formula, symmetry, theory, result
Rb3AlO3, C2/m, r²SCAN, CBM effective mass 0.41 m₀
RbVO2(SeO4)·3H2O, P21, r²SCAN, Rb 4p PDOS per atom integrated over occupied states 6.0; barycentre of the filled part of the Rb 4p band referenced to the valence band edge E_v -7.63 eV; V 3d PDOS per atom integrated over occupied states 2.9; barycentre of the filled part of the V 3d band referenced to the valence band edge E_v -2.61 eV; H 1s PDOS per atom integrated over occupied states 0.4; barycentre of the filled part of the H 1s band referenced to the valence band edge E_v -6.36 eV
K3La2YO6, C2/m, r²SCAN, La-site V_zz 19.9 ×10²¹ V/m²; La quadrupolar asymmetry parameter η_Q 0.02; unsigned quadrupole coupling constant (QCC) of La 98.9 MHz; max. NQR freq. (La) 21.2 MHz; Y-site V_zz 6.67 ×10²¹ V/m²; Y quadrupolar asymmetry parameter η_Q 0.03
Gd₃Ni₁₃B₂, P6/mmm, r²SCAN, saturation magnetization 0.98 T; spin polarization P at the Fermi energy 34 %
TlCe₂Se₆, Immm, HSE, max abs(m) in Ce atomic spheres 0.81 μ_B; max abs(m) in Se atomic spheres 0.11 μ_B
Na₂Pt(SeO₃)₂, C2/m, r²SCAN, average atomic basin volume of sodium from Bader analysis 8.6 Å3; average atomic basin volume of platinum from Bader analysis 24.4 Å3; average atomic basin volume of selenium from Bader analysis 17.2 Å3; average atomic basin volume of oxygen from Bader analysis 15.3 Å3
ZnInAsTe, R3m, r²SCAN+rVV10, ratio of bulk to shear moduli (K/G) 2.14; longitudinal sound velocity 4.00 km/s; transverse acoustic velocity 2.15 km/s; mean sound velocity v_m 2.40 km/s; Debye temperature 235 K; theoretical minimum κ_L 0.50 W m⁻¹ K⁻¹
BaZr(BO₃)₂, R-3c, r²SCAN, "hole effective mass m_h* in the (001) plane 2.6 m₀; c-axis hole mass m_h,c 5.9 m₀"